Calculated properties

ωB97M-V//PBE0-D3(BJ) predicts that the gas-phase reaction Hf(NHEt)(NMe2)3 → Hf(NH2)(NMe2)3 + C2H4 (remark: not checked against measurements) has a ΔH_298K for the reaction of 65.0 kJ/mol, a ΔrG (298 K, 1 bar) of 15 kJ/mol, a ΔrG (500 K, 1 bar) of -22 kJ/mol and a ΔrG (700 K, 1 bar) of -59 kJ/mol. HSE06-D3(BJ)//r²SCAN+rVV10 predicts that the etch step (*Ge)2(*SiH)GeH + H2O(g) → (*Ge)(*SiH)GeH(OH) + *GeH (H2O breaking the Ge-Ge back bond) on Si0.5Ge0.5(100)-(2×1) with its dimer atoms each bearing one H (1.22 nm² surface cell) (remark: not checked against measurements; one random arrangement of the alloy) has a binding energy of the reactant on the surface before reaction (negative if bound) of -0.23 eV and an energy of the product relative to the separated reactants of 0.83 eV. ωB97M-V//ωB97X-D3(BJ) gives the gas-phase dissociative ionization e⁻ + TeH(SMe) → Te(SMe)⁺ + H + 2 e⁻ (remark: not checked against measurements; a ground state's spin is unsure) a reaction threshold energy from thermochemistry at 0 K of 10.75 eV. rev-vdW-DF2 gives zinc-blende BP (F-43m) an energy difference E(P63mc) − E(this phase) of 0.013 eV per atom. a collision-limit estimate on ωB97M(2)//PBE0-D3(BJ) gives the gas-phase reaction GeCl3(dmp) → GeCl3 + dmp (dmp: 3-dimethylaminopropyl) (remark: not checked against measurements) a log10 of an upper bound on the high-pressure rate constant in s⁻¹ at 200 °C of -16.9, a log10 of an upper bound on the high-pressure rate constant in s⁻¹ at 300 °C of -10.3 and a log10 of an upper bound on the high-pressure rate constant in s⁻¹ at 400 °C of -5.6. HSE06 ΔSCF on r²SCAN+rVV10 geometries gives a surface O atom (bonded to H and Ti, and to In of the adsorbate; donating an H bond to O; level with the adsorbate-free surface's top heavy atom) beside the adsorbed product of the step O-H* + InMe3 → O-InMe2* + CH4 on hydroxylated anatase TiO2(001), with 4.7 terminal OH per nm² (coverage 0.78 per nm²) (remark: its lab check passed, but had no case like this; the real surface's full reconstruction is left out; the product may have lower forms) an O 1s binding energy (referenced to the vacuum level of the adsorbate-free surface, calibrated to one measured line) of 536.69 eV and a ΔEB(O 1s) relative to the substrate line of 0.93 eV. DFT-r2SCAN predicts that layered hexagonal (held flat) AlN with In on 33.3% of the cation sites (clamped to the wurtzite phase's (0001) plane at +3% biaxial strain, one quasi-random Al32In16N48 cell) (remark: not checked against measurements) has an energy referenced to the wurtzite film of 339.2 meV per formula unit. r²SCAN+rVV10 gives the reaction Hf-O + H2O → Hf-OH + H-O of one molecule with one Hf-O bond in amorphous HfO2 (at one 2.08 Å bond picked for a low transition state, with the attacked Hf bonded to 6 O, and the leaving O to 3 Hf at angles of 106° and 147° to the bond, in the product) (remark: a learned potential made the glass; other bonds change too; the attacked bond doesn't fully break) a Bader charge on the attacked Hf atom of 2.67 e, a Bader charge on the leaving O atom of -1.33 e, a Bader effective charge of the O atom originating from the molecule of -1.31 e and a Bader charge on the transferred H atom of 0.63 e. r²SCAN+rVV10 gives an Al atom (bonded to C and 2 Cl, and to O of the surface) of intact adsorbed AlMeCl2 on a-SiO2 functionalized with OH at 4.1 groups/nm² (at a coverage of 0.69/nm²) (remark: one small patch, and a learned potential made the glass; the surface is metastable, as it has a lower form) a bond distance R(Al–C) of 1.93 Å, a length of the shortest aluminum–chlorine bond of 2.15 Å, a maximum bond distance r_max(Al–Cl) of 2.18 Å, an Al–O bond length to the surface of 1.87 Å and a height along the surface normal, measured from the adsorbate-free slab's topmost heavy atom of 1.7 Å. r²SCAN+rVV10 predicts that Sn-doped CaTiO3 perovskite (5 Sn replacing Ti per 8 f.u.) (single SQS, zero stress, space group P1, pseudocubic axes with a ≤ b ≤ c) (remark: this method missed its lab check) has a soft phonon frequency for polarization along a of 127 cm-1, a soft TO mode frequency for E ∥ b of 223 cm-1, a soft TO mode frequency for E ∥ c of 221 cm-1, a soft-mode fraction of the ionic dielectric tensor component ε_ion,aa of 0.13, a soft-mode fraction of the ionic dielectric constant along b of 0.06 and a c-axis soft-mode contribution normalized to the c-axis ionic dielectric constant of 0.08. HSE06 on r²SCAN geometries gives an O atom (bonded to 4 Zn at 1.91 to 2.05 Å) in amorphous In-Zn oxide (In:Zn = 1:5) (defect-free, quenched sample 2) (remark: such values missed their lab check; a learned potential made the glass; the sign means little, as η is near 1) a ¹⁷O NMR quadrupolar coupling parameter C_Q of 2.04 MHz. r²SCAN+rVV10 predicts that ZrO2:(Gd,F) in the polar Pca2₁ phase, 6.25% cation-site Gd and 3.12% anion-site F (no applied stress, Zr30Gd2O62F2 quasirandom supercell (one configuration), homogeneous reversal via polar-spacer layer interchange) has a mean anion shift relative to the cation sublattice of 0.553 Å and a Z* of an anion averaged over its travel of -1.93 e. DD-r²SCAN predicts that a P_Si center in β-Si3N4 (minimum-energy configuration at every charge state) (remark: not checked against measurements) has a (+/-) transition level above the valence band of 4.64 eV, a pressure coefficient of ε(+1/-1) − EV of 16 meV/GPa and a d(EC − ET)/dp, +1/-1 level of -2 meV/GPa. DFT-r2SCAN gives In substituting for Al at an IDB*-type inversion domain boundary on (10-10) in hexagonal AlN (P63mc, no. 186) (charge state 0) a Bader charge on In at the site closest to the fault plane of 1.56 e, a d_min(In–X) at the site nearest the fault plane, X = any neighboring atom of 2.067 Å, a Bader charge of In far from the fault of 1.56 e, a shortest bond length of In in the bulk-like region away from the fault of 2.089 Å and a relaxation volume at a bulk-like site far from the fault plane of 8.9 Å³. ωB97X-D3(BJ) predicts that gaseous Mn(CO)4 (name: tetracarbonylmanganese) (remark: a ground state's spin is unsure) has a Hirshfeld partial charge on manganese of 0.02 e, a net charge on each carbonyl ligand from Hirshfeld population analysis of -0.01 e, an integrated spin density on the Mn atom (Hirshfeld partitioning) of 1.13 and a spin population of each coordinated CO from Hirshfeld analysis of -0.03. r²SCAN+rVV10//rev-vdW-DF2 gives the reaction CHOH* → CH* + OH* on Si-terminated NbSi2(10-12) (remark: not checked against measurements; the surface itself rearranges) a ΔrE for separately adsorbed species of -2.12 eV. rev-vdW-DF2 gives the reaction TiHF3* → TiF3* + H* on Al-terminated γ-TiAl(110) (remark: the saddle is mainly another motion than the bond's breaking) a Ti-H separation at the saddle point for the dissociating bond of 2.35 Å, a rigid-slab imaginary frequency at the first-order saddle point, given as a positive number of 65 cm-1, a net Bader charge of the adsorbate at the transition state of -1.82 e and an E_ZPE(TS) − E_ZPE(IS) of -0.02 eV. harmonic transition-state theory on rev-vdW-DF2 gives the decomposition of surface-bound CH3CH(CH)NC(CH3)NCH(CH2)CH3 to surface-bound CH3CH(CH)NC(CH3)NCH(CH)CH3 and hydrogen adatom on Co(0001) (remark: this method missed its lab check on barriers) a log10 k_fwd (s⁻¹) at 200 °C of 8.6, a log10 k_fwd (s⁻¹) at 300 °C of 9.4, a log10 k_fwd (s⁻¹) at 400 °C of 10.0 and a log10(k_rev/s⁻¹) at 300 °C, per site at unit coverages of 6.3. harmonic transition-state theory on RPBE//rev-vdW-DF2 predicts that the reaction NH3* → NH2* + H* on Si-terminated MnP-type RhSi(011) (axes b < a < c) has a log10 k_fwd (s⁻¹) at 200 °C of 4.7, a log10 k_fwd (s⁻¹) at 300 °C of 6.1, a log10 k_fwd (s⁻¹) at 400 °C of 7.0, a log10(k_rev/s⁻¹) at 300 °C, per site at unit coverages of 4.4 and a log10 of the reactive uptake coefficient per gas-surface collision at T = 300 °C of -3.8. a collision-limit estimate on CCSD(T)//PBE0-D3(BJ) predicts that the gas-phase reaction ZrCl3(NMe2) → ZrCl2(NMe2) + Cl (remark: not checked against measurements) has a log10 of an upper bound on the high-pressure rate constant in s⁻¹ at 200 °C of -36.4, a log10 of an upper bound on the high-pressure rate constant in s⁻¹ at 300 °C of -27.1 and a log10 of an upper bound on the high-pressure rate constant in s⁻¹ at 400 °C of -20.6. ωB97M-V/SMD//B3LYP-D4 gives the H3PO4-aided aqueous reaction of water with the SiO2 model cluster SiF3-OSiH3 that breaks the Si–O bond (explicit solvation by 3 further H2O, 1 mol dm⁻³ etchant, by an associative mechanism) (remark: this method missed its lab check) a relative electronic energy of the pre-reactive complex (separated reactants set to zero) of -38.4 kJ/mol, a ΔE_elec of TS1 (Si-O formation) vs. separated reactants of -22.2 kJ/mol, an Eel(INT1, adduct) − Eel(separated reactants) of -41.7 kJ/mol, an Eel(TS2, H transfer) − Eel(separated reactants) of -41.0 kJ/mol, an INT2 (adduct) electronic energy relative to infinitely separated reactants of -47.3 kJ/mol and an E_elec(TS3, H transfer) − ΣE_elec(isolated reactants) of -23.3 kJ/mol. transition-state theory on r²SCAN+rVV10 gives the reaction Ru(tmm)(CO)3 → Ru(tmm)(CO)2* + CO (Ru(tmm)(CO)3 = tricarbonyl(trimethylenemethane)ruthenium) at a full inhibitor layer of butylphosphonic acid (bound by BuPO3H2 + H* → PC4H10O3* + H2; 5.1 per nm²), less one molecule per cell, on Si(100)-(2×1), with one H on each dimer atom (1.18 nm² cell, gas at 10 Pa) (remark: not checked against measurements; from a constrained structure, not a true saddle; the final products' energy is unknown; with estimated vibrations) a log10(net TOF / s⁻¹) at 150 °C, without competing reactions of -65.9, a log10(net TOF / s⁻¹) at 250 °C, without competing reactions of -53.1 and a log10(net TOF / s⁻¹) at 350 °C, without competing reactions of -44.5. DFT-r2SCAN gives a dangling bond on an N atom bonded to three Ga, near the Al2O3–Al0.25Ga0.75N(0001) interface (Al0.25Ga0.75N side, 1.2 Å from interface 2 (N-polar (000-1) Al0.25Ga0.75N/Al2O3), EF = 0 at the VBM of Al0.25Ga0.75N, molecular H2 reservoir) (remark: one site in one model; not checked against measurements) a formation energy of the charge state 0 defect from the hydrogen-passivated site of 2.43 eV and a formation energy of the charge state -1 defect from the hydrogen-passivated site of 3.42 eV. HSE06 on r²SCAN+rVV10 geometries predicts that a (001) MgO/BeO superlattice in the rock-salt structure (2 and 1 cation planes in turn, stress-free, space group Cc) (remark: not checked against measurements; the rock-salt cell is probably only metastable; functionals give different forms of the rock-salt cell; functionals give different space groups) has a theoretical bandgap energy of 6.39 eV.